Calculated properties

Q: What does r2SCAN give for the (100) HfOs surface (space group Pm-3m, #221)?
A: The surface energy σ is 3.02 J/m^2.

Q: What does r2SCAN give for TiNi4P2 (space group P42/mnm, #136)?
A: The enthalpy of formation is -0.72 eV/atom.